HSE06 predicts that CdScAu2Si2 (space group P-6m2, No. 187) has an elastic stiffness coefficient c33 of 126.0 GPa, an elastic stiffness coefficient c44 of 46.99 GPa, a ν_VRH of 0.302, an isotropic aggregate VP of 4.285 km/s, a polycrystalline shear wave velocity of 2.284 km/s and a θD from the mean sound velocity of 289.6 K.
rVV10 predicts that TaWSSe3 (space group P3m1, No. 156) has an elastic stiffness coefficient c33 of 57.73 GPa, an elastic stiffness coefficient c44 of 10.16 GPa and a ν_VRH of 0.265.
LDA gives Cu2TeCl6 (space group R-3, No. 148) an elastic stiffness coefficient c33 of 30.45 GPa, an elastic stiffness coefficient c44 of 6.20 GPa and a ν_VRH of 0.330.
PBEsol gives Ba3Sc2ZrO9 (space group P-3m1, No. 164) an elastic stiffness coefficient c33 of 214.8 GPa, an elastic stiffness coefficient c44 of 82.94 GPa, a ν_VRH of 0.276, an isotropic aggregate VP of 6.380 km/s, a polycrystalline shear wave velocity of 3.547 km/s and a θD from the mean sound velocity of 483.3 K.
PBEsol gives Ga2Al5As5Bi2 (space group R3m, No. 160) an elastic stiffness coefficient c33 of 112.1 GPa, an elastic stiffness coefficient c44 of 26.24 GPa, a ν_VRH of 0.287, an isotropic aggregate VP of 4.435 km/s, a polycrystalline shear wave velocity of 2.425 km/s and a θD from the mean sound velocity of 274.9 K.
HSE06 gives Ba2SrGa2 (space group P-3m1, No. 164) an elastic stiffness coefficient c33 of 29.18 GPa, an elastic stiffness coefficient c44 of 11.91 GPa, a ν_VRH of 0.274, an isotropic aggregate VP of 2.650 km/s, a polycrystalline shear wave velocity of 1.478 km/s and a θD from the mean sound velocity of 144.3 K.
HSE06 predicts that CaIrN (space group P42/mmc, No. 131) (remark: doubtful: it relaxed to a cell whose proportions differ from the given one's by over 8%) has an elastic stiffness coefficient c33 of 114.1 GPa, an elastic stiffness coefficient c44 of 35.25 GPa, a ν_VRH of 0.287, an isotropic aggregate VP of 5.077 km/s, a polycrystalline shear wave velocity of 2.777 km/s and a θD from the mean sound velocity of 361.2 K.
PBEsol predicts that Rh2PdAl3 (space group P4/mmm, No. 123) has an elastic stiffness coefficient c33 of 224.3 GPa, an elastic stiffness coefficient c44 of 106.7 GPa, an intraband plasma frequency ωp (isotropic average) of 5.314 eV, a free-carrier plasma energy in the ab plane of 4.455 eV, an intraband plasma frequency ωp (E ∥ c) of 6.712 eV and a (ρλ)_avg over directions of 13.26 10⁻¹⁶ Ω m².
HSE06 gives BaMgCu2Al2 (space group P-3m1, No. 164) an elastic stiffness coefficient c33 of 89.94 GPa, an elastic stiffness coefficient c44 of 22.55 GPa, a ν_VRH of 0.248, an isotropic aggregate VP of 4.607 km/s, a polycrystalline shear wave velocity of 2.666 km/s and a θD from the mean sound velocity of 314.1 K.
HSE06 gives Ca2Pd3Si (space group R-3m) an elastic stiffness coefficient c33 of 190.3 GPa, an elastic stiffness coefficient c44 of 22.77 GPa, a ν_VRH of 0.327, an isotropic aggregate VP of 4.796 km/s, a polycrystalline shear wave velocity of 2.430 km/s and a θD from the mean sound velocity of 307.4 K.
PBEsol predicts that Zr3CN (space group R-3, No. 148) has an elastic stiffness coefficient c33 of 348.6 GPa, an elastic stiffness coefficient c44 of 105.7 GPa, a ν_VRH of 0.286, an isotropic aggregate VP of 6.943 km/s, a polycrystalline shear wave velocity of 3.798 km/s and a θD from the mean sound velocity of 516.2 K.
PBEsol predicts that RbZn2AlS4 (space group I-42m, No. 121) has an elastic stiffness coefficient c33 of 40.66 GPa, an elastic stiffness coefficient c44 of 17.44 GPa, a ν_VRH of 0.369, an isotropic aggregate VP of 4.429 km/s, a polycrystalline shear wave velocity of 2.017 km/s and a θD from the mean sound velocity of 241.0 K.